{"formula": "m-HfO2(001)/a-SiO2 heterostructure", "case": "Hf atom (bonded to 7 O at 2.00 to 2.80 Å; 4.0 Å from the defect's centre; 1.5 Å into the monoclinic HfO2 from the interface) at an O vacancy with added N (charge +3; 0.6 Å into the amorphous SiO2 from the interface) in a stack", "xc": "HSE06 ΔSCF", "remark": "atoms' shifts narrowly missed their lab check; one small model of the interface; includes a wider rearrangement of the stack; atoms move off their sites; the atoms were relaxed in a higher electronic state; the frozen core made Hf's shifts 21% too large in test molecules", "defect-induced shift in the Hf 4f binding energy of the same atom [eV]": 0.94}
{"formula": "amorphous SiO2 with an orthorhombic Hf0.5Zr0.5O2(100) overlayer", "case": "Hf atom (bonded to 6 O at 1.96 to 2.81 Å and 1 H at 1.99 Å; bonded to the added H; 1.2 Å into the orthorhombic Hf0.5Zr0.5O2 from the interface) at an O vacancy with added 2 H (charge +2; 0.7 Å into the amorphous SiO2 from the interface) in a stack", "xc": "PBEsol ΔSCF on HSE06 geometries", "remark": "atoms' shifts narrowly missed their lab check; one small model of the interface; the alloy is an ordered stand-in; includes a wider rearrangement of the stack; the frozen core made Hf's shifts 21% too large in test molecules", "Hf 4f binding-energy shift relative to the defect-free orthorhombic Hf0.5Zr0.5O2 mean line [eV]": 0.13, "initial-state term of the Hf 4f binding-energy shift relative to the average line in the orthorhombic Hf0.5Zr0.5O2 without the defect [eV]": 0.08, "Hf 4f core-level shift due to final-state effects, taking as reference the mean line inside the defect-free orthorhombic Hf0.5Zr0.5O2 film [eV]": 0.05}
{"formula": "amorphous Al2O3 with an amorphous HfO2 overlayer", "case": "Hf atom (bonded to 6 O at 1.99 to 2.23 Å; 4.7 Å from the defect's centre; 1.6 Å into the amorphous HfO2 from the interface) at an O vacancy with added H (charge +3; 1.2 Å into the amorphous HfO2 from the interface) in a stack", "xc": "HSE06 ΔSCF", "remark": "atoms' shifts narrowly missed their lab check; one small model of the interface; includes a wider rearrangement of the stack; atoms move off their sites; the passivant doesn't stay bonded at the defect; the frozen core made Hf's shifts 21% too large in test molecules", "defect-induced shift in the Hf 4f binding energy of the same atom [eV]": 0.22}
{"formula": "β-trisilicon tetranitride", "sg": "P63/m", "case": "defect pair of antisite Si on the N sublattice and Hf on the Si site (Si_{N}–Hf_{Si}), charge +3, on the N site with 3 Si at 1.73 to 1.74 Å, atom: Hf with 6 N at 2.48 to 2.64 Å and 4 Si at 2.56 to 2.95 Å, part of the defect", "xc": "HSE06 ΔSCF on r²SCAN geometries", "remark": "such values missed their lab check, which had only other elements; the frozen core may make Hf's shifts 10 to 20% too large", "Hf 4f binding energy minus that of hafnium substituting for silicon in charge state 0 [eV]": 2.32}
{"formula": "amorphous In3GaZn2O8 with an amorphous HfO2 overlayer", "case": "Hf atom (bonded to 7 O at 2.05 to 2.52 Å; 4.7 Å from the defect's centre; 0.7 Å into the amorphous HfO2 from the interface) at an O vacancy with added H (charge +3; 1.1 Å into the amorphous In3GaZn2O8 from the interface) in a stack", "xc": "HSE06 ΔSCF", "remark": "atoms' shifts narrowly missed their lab check; one small model of the interface; includes a wider rearrangement of the stack; atoms move off their sites; the passivant doesn't stay bonded at the defect; the frozen core made Hf's shifts 21% too large in test molecules", "defect-induced shift in the Hf 4f binding energy of the same atom [eV]": 0.65}
{"formula": "HfO2/SiO2 on Si(110)", "case": "Hf atom (bonded to 6 O at 1.89 to 2.72 Å; 5.2 Å from the defect's centre; 2.2 Å into the amorphous HfO2 from the SiO2/HfO2 interface nearest the channel's lower face) at interstitial H (charge -1; 3.7 Å into the amorphous HfO2 from the SiO2/HfO2 interface nearest the channel's lower face) in a stack", "xc": "r²SCAN ΔSCF on HSE06 geometries", "remark": "atoms' shifts narrowly missed their lab check; one small model of the interface; includes a wider rearrangement of the stack; a final state kept from drawing electrons into an empty level; the frozen core made Hf's shifts 21% too large in test molecules", "Hf 4f binding energy shift relative to the average inside the defect-free amorphous HfO2 [eV]": -0.16}
{"formula": "bixbyite In2O3", "sg": "Ia-3", "case": "Ga on In's site next to Hf on In's site, charge +1, on the In site with 6 O at 2.18 Å and the In site with 6 O at 2.13 to 2.23 Å, atom: Hf with 6 O at 2.06 to 2.18 Å, part of the defect", "xc": "r²SCAN ΔSCF", "remark": "such values missed their lab check, which had only other elements; the frozen core may make Hf's shifts 10 to 20% too large", "Hf 4f binding energy minus that of hafnium substituting for indium in charge state +1 [eV]": -0.03, "initial-state component of the Hf 4f XPS chemical shift, referenced to hafnium substituting for indium in the +1 charge state [eV]": -0.02, "core-hole screening contribution to the Hf 4f binding-energy shift with respect to substitutional Hf_In with charge +1 [eV]": -0.01}
{"formula": "Hf0.5Zr0.5O2/SiO2/Si(001)", "case": "Hf atom (bonded to 5 O at 1.91 to 2.21 Å and 1 H at 2.35 Å; bonded to the added H; 2.9 Å into the amorphous Hf0.5Zr0.5O2 from the SiO2/Hf0.5Zr0.5O2 interface nearest the channel's lower face) at interstitial H (charge -1; 4.7 Å into the amorphous Hf0.5Zr0.5O2 from the SiO2/Hf0.5Zr0.5O2 interface nearest the channel's lower face) in a stack", "xc": "HSE06 ΔSCF", "remark": "atoms' shifts narrowly missed their lab check; one small model of the interface; a final state kept from drawing electrons into an empty level; the frozen core made Hf's shifts 21% too large in test molecules", "Hf 4f binding energy shift relative to the average inside the defect-free amorphous Hf0.5Zr0.5O2 [eV]": -0.10}
{"formula": "ordered Hf0.5Zr0.5O2", "sg": "Pc", "case": "defect pair of La on the Zr site and La on the Hf site (La_{Zr}–La_{Hf}), polar orthorhombic phase, Hf and Zr in alternate (001) planes, charge 0, atom: Hf with 7 O at 2.03 to 2.31 Å, 3.6 Å from the defect", "xc": "r²SCAN ΔSCF", "remark": "such values missed their lab check, which had only other elements; the frozen core may make Hf's shifts 10 to 20% too large", "Hf 4f core-level binding energy shift from the defect-free crystal [eV]": -0.29, "initial-state Hf 4f binding-energy shift with respect to the pristine crystal [eV]": -0.30, "final-state relaxation contribution to the Hf 4f BE shift from the perfect-lattice value [eV]": 0.01}
{"formula": "orthorhombic Hf0.5Zr0.5O2(100) on amorphous Al2O3", "case": "Hf atom (bonded to 6 O at 2.07 to 2.32 Å; 2.1 Å from the defect's centre; 1.1 Å into the orthorhombic Hf0.5Zr0.5O2 from the interface) at an O vacancy (charge 0; at the interface) in a stack", "xc": "r²SCAN ΔSCF on HSE06 geometries", "remark": "atoms' shifts narrowly missed their lab check; one small model of the interface; the alloy is an ordered stand-in; the frozen core made Hf's shifts 21% too large in test molecules", "defect-induced shift in the Hf 4f binding energy of the same atom [eV]": -0.93}
{"formula": "monoclinic hafnium dioxide", "sg": "P21/c", "case": "defect pair of S on the O site and Ba on the Hf site (S_{O}–Ba_{Hf}), charge -2, on the O site with 3 Hf at 2.04 to 2.14 Å, atom: Hf with 6 O at 2.02 to 2.25 Å and 1 S at 2.44 Å, 2.4 Å from the defect", "xc": "r²SCAN ΔSCF", "remark": "such values missed their lab check, which had only other elements; the frozen core may make Hf's shifts 10 to 20% too large", "Hf 4f core-level binding energy shift from the defect-free crystal [eV]": -0.70, "initial-state Hf 4f binding-energy shift with respect to the pristine crystal [eV]": -0.50, "final-state relaxation contribution to the Hf 4f BE shift from the perfect-lattice value [eV]": -0.20}
{"formula": "a-HfO2/ML-WSe2", "case": "Hf atom (bonded to 5 O at 2.00 to 2.08 Å and 1 H at 2.20 Å; bonded to the added H; 3.4 Å into the amorphous HfO2 from the interface) at an O vacancy with added H (charge +1; 1.9 Å into the amorphous HfO2 from the interface) in a stack", "xc": "r²SCAN ΔSCF on HSE06+D3(BJ) geometries", "remark": "atoms' shifts narrowly missed their lab check; one small model of the interface; the frozen core made Hf's shifts 21% too large in test molecules", "Hf 4f binding energy shift relative to the average inside the defect-free amorphous HfO2 [eV]": 0.12}
{"formula": "Ti3AlC(001)/m-HfO2(001)/Ti3AlC(001) stack", "case": "Hf atom (bonded to 4 O at 1.96 to 2.34 Å, 1 Al at 3.05 Å and 1 La at 3.33 Å; bonded to the added La; 2.8 Å into the monoclinic HfO2(001) from the electrode's outer plane) at La on Ti's site (0.5 Å outside the electrode's outer plane) in a stack", "xc": "r²SCAN ΔSCF", "remark": "atoms' shifts narrowly missed their lab check; one small model of the interface; atoms move off their sites; the stack's own moments are left out; without the defect, a final state screened by an electron from the metal, up to 1 eV under the poorly screened one; a final state screened by an electron from the metal, up to 1 eV under the poorly screened one; the frozen core made Hf's shifts 21% too large in test molecules", "defect-induced shift in the Hf 4f binding energy of the same atom [eV]": -0.31}
{"formula": "HfO2 on GaN(0001)", "case": "Hf atom (bonded to 4 O at 2.07 to 2.12 Å and 3 N at 2.42 to 2.61 Å; 2.6 Å from the defect's centre; 0.8 Å into the amorphous HfO2 from the interface at the N face (000-1) of GaN) at an N dangling bond (backed by three Ga) (charge -1; 0.9 Å into the GaN from the interface at the N face (000-1) of GaN) in a stack", "xc": "HSE06 ΔSCF", "remark": "atoms' shifts narrowly missed their lab check; one small model of the interface; the frozen core made Hf's shifts 21% too large in test molecules", "defect-induced shift in the Hf 4f binding energy of the same atom [eV]": -0.20}
{"formula": "alpha-aluminium oxide", "sg": "R-3c", "case": "defect pair of Zr on the Al site and Hf on the Al site (Zr_{Al}–Hf_{Al}), charge -2, atom: Hf with 6 O at 2.08 to 2.24 Å and 1 Zr at 2.52 Å, part of the defect", "xc": "r²SCAN ΔSCF", "remark": "such values missed their lab check, which had only other elements; the frozen core may make Hf's shifts 10 to 20% too large", "Hf 4f binding energy minus that of hafnium substituting for aluminum in charge state +1 [eV]": -5.60, "initial-state component of the Hf 4f XPS chemical shift, referenced to hafnium substituting for aluminum in the +1 charge state [eV]": -4.78, "core-hole screening contribution to the Hf 4f binding-energy shift with respect to substitutional Hf_Al with charge +1 [eV]": -0.82}
{"formula": "A-lanthanum(III) oxide", "case": "defect pair of a H interstitial and Hf on the La site (H_{i}–Hf_{La}), charge 0, on the O site with 4 La at 2.37 to 2.45 Å, atom: Hf with 6 O at 2.09 to 2.18 Å, part of the defect", "xc": "r²SCAN ΔSCF", "remark": "such values missed their lab check, which had only other elements; the frozen core may make Hf's shifts 10 to 20% too large", "Hf 4f binding energy minus that of hafnium substituting for lanthanum in charge state +1 [eV]": -0.12, "initial-state component of the Hf 4f XPS chemical shift, referenced to hafnium substituting for lanthanum in the +1 charge state [eV]": -0.12, "core-hole screening contribution to the Hf 4f binding-energy shift with respect to substitutional Hf_La with charge +1 [eV]": 0.00}